First-principles data

Calculations on the InSb(100) (F-43m)/Y2SiO5(10-1) (C2/c) interface with r²SCAN+rVV10 with HSE06 band edges yield a valence band offset (InSb relative to Y2SiO5) of 4.10 eV and a conduction band offset (InSb relative to Y2SiO5) of -2.37 eV.
As measured, the interface of Si with CuInS2 has a valence band offset of 0.08 eV (in size, core-level XPS). Calculations on the CuInS2(110) (I-42d)/Si(110) (Fd-3m) interface with HSE06 hybrid DFT yield a valence band offset (CuInS2 relative to Si) of -0.55 eV.
With r²SCAN+rVV10 with HSE06 band edges, we obtain for the InSe(0001) (R3m)/BN(110) (F-43m) interface a valence band offset (InSe relative to BN) of 2.07 eV and a conduction band offset (InSe relative to BN) of -2.60 eV.
With r²SCAN+rVV10 with HSE06 band edges, we obtain for the CsH(100) (Fm-3m)/BaTiF6(11-20) (R-3m) interface a valence band offset (CsH relative to BaTiF6) of 5.80 eV and a conduction band offset (CsH relative to BaTiF6) of 2.39 eV.